Simulation summary

Within PBEsol+DMFT at 600 K, paramagnetic, K2CuPd3O6 (#166) is found to have an effective mass enhancement from dynamical mean-field theory of 2.0, a Sommerfeld coefficient γ per formula unit from DMFT of 26.7 mJ/(mol K²), a max. local √⟨m_z²⟩ (DMFT) of 1.09 Bohr magnetons, a largest long-time local moment (z component, paramagnetic DMFT) of 0.8 Bohr magnetons and a DMFT spectral gap in the paramagnetic state of 0.0 eV.